Calculated properties

GGA-PBEsol run on Mo3V2Ta3 (#71), (010) slab, thickness t = 6.7 Å finished: average DOS within approximately ±0.2 eV of the Fermi level = 0.998 states/eV per atom
GGA-PBEsol run on HfTa3C2As2 (P3m1), (11-20) surface, 6.6 Å film finished: average DOS within approximately ±0.2 eV of the Fermi level = 0.538 states/eV per atom
HSE run on BiPt2Y2 (#127) (remark: doubtful) finished: average DOS within approximately ±0.2 eV of the Fermi level = 0.333 states/eV per atom
GGA-PBEsol run on SnNi6TeSe (#107) finished: average DOS within approximately ±0.2 eV of the Fermi level = 0.667 states/eV per atom, Voigt–Reuss–Hill shear modulus = 55.54 GPa, aggregate Young's modulus Y (VRH) = 146.9 GPa, C11 = 206.4 GPa, C12 = 103.3 GPa, C13 = 108.2 GPa
TASK run on NiGe (#191) finished: average DOS within approximately ±0.2 eV of the Fermi level = 0.570 states/eV per atom
HSE12s run on Fe2LaSi (#160), (11-20) slab, thickness t = 3.9 Å finished: average DOS within approximately ±0.2 eV of the Fermi level = 0.347 states/eV per atom, spin polarization P close to the Fermi level = -57.21 %, largest local magnetic moment (spin contribution) = 3.115 μ_B
GGA-PBEsol run on AuIrTi (#12), (100) slab, thickness t = 13.1 Å finished: average DOS within approximately ±0.2 eV of the Fermi level = 0.821 states/eV per atom
GGA-PBEsol run on ordered Sc2AgIn0.5Al0.5 (#166) finished: average DOS within approximately ±0.2 eV of the Fermi level = 0.866 states/eV per atom, Voigt–Reuss–Hill shear modulus = 34.92 GPa, aggregate Young's modulus Y (VRH) = 92.15 GPa, C11 = 150.7 GPa, C12 = 59.36 GPa, C13 = 46.15 GPa
HSE run on InAg8 (#139) finished: average DOS within approximately ±0.2 eV of the Fermi level = 0.231 states/eV per atom
r²SCAN run on LaNi2SnP, (100) film, about 11 Å thick (on the ordered crystal's own axes) finished: average DOS within approximately ±0.2 eV of the Fermi level = 0.625 states/eV per atom
r²SCAN run on Ru2CaCP (#63), (100) slab, thickness t = 7.5 Å finished: average DOS within approximately ±0.2 eV of the Fermi level = 0.511 states/eV per atom
WC run on Ti4Mo3 (R-3m), (10-11) surface, 11.3 Å film finished: average DOS within approximately ±0.2 eV of the Fermi level = 1.534 states/eV per atom
HSE run on Ni7Cu2 (P-62m), (10-10) surface, 11.7 Å film finished: average DOS within approximately ±0.2 eV of the Fermi level = 0.323 states/eV per atom, spin polarization P close to the Fermi level = -28.98 %, largest local magnetic moment (spin contribution) = 0.991 μ_B
GGA-PBEsol run on NiRu4Y5 (#123), (110) slab, thickness t = 4.8 Å (remark: doubtful) finished: average DOS within approximately ±0.2 eV of the Fermi level = 0.771 states/eV per atom
GGA-PBEsol run on PdPt4Fe5 (#123), (101) slab, thickness t = 10.6 Å finished: average DOS within approximately ±0.2 eV of the Fermi level = 0.821 states/eV per atom, spin polarization P close to the Fermi level = -43.74 %, largest local magnetic moment (spin contribution) = 3.074 μ_B
r2SCAN+rVV10 run on La3FeGa3Ge2 (P-62m), (10-10) surface, 6.2 Å film finished: average DOS within approximately ±0.2 eV of the Fermi level = 1.000 states/eV per atom
GGA-PBEsol run on Y3PdZn2 (P4/mmm), (110) surface, 9.9 Å film finished: average DOS within approximately ±0.2 eV of the Fermi level = 0.835 states/eV per atom
LDA run on Sn2V (#181), (0001) slab, thickness t = 4.9 Å finished: average DOS within approximately ±0.2 eV of the Fermi level = 1.103 states/eV per atom, spin polarization P close to the Fermi level = 42.30 %, largest local magnetic moment (spin contribution) = 2.898 μ_B
r²SCAN run on Au2Ag8Zn (C2/m), (110) surface, 7.8 Å film (remark: doubtful) finished: average DOS within approximately ±0.2 eV of the Fermi level = 0.270 states/eV per atom
r²SCAN run on TaPt (Pmma), (001) surface, 14.9 Å film finished: average DOS within approximately ±0.2 eV of the Fermi level = 0.805 states/eV per atom
GGA-PBEsol run on Cu8Sn (I4/mmm), (001) surface, 5.6 Å film finished: average DOS within approximately ±0.2 eV of the Fermi level = 0.380 states/eV per atom
N12 run on Mn2LaSiN (#63), (100) slab, thickness t = 7.6 Å (remark: not the ground state) finished: average DOS within approximately ±0.2 eV of the Fermi level = 0.860 states/eV per atom, spin polarization P close to the Fermi level = -12.08 %, largest local magnetic moment (spin contribution) = 2.181 μ_B
SG4 run on GaTi3 (#221), (111) slab, thickness t = 6.9 Å finished: average DOS within approximately ±0.2 eV of the Fermi level = 1.970 states/eV per atom
r²SCAN run on FeCoPt4Ni4 (P4mm), (110) surface, 7.5 Å film finished: average DOS within approximately ±0.2 eV of the Fermi level = 0.919 states/eV per atom, spin polarization P close to the Fermi level = -54.70 %, largest local magnetic moment (spin contribution) = 3.348 μ_B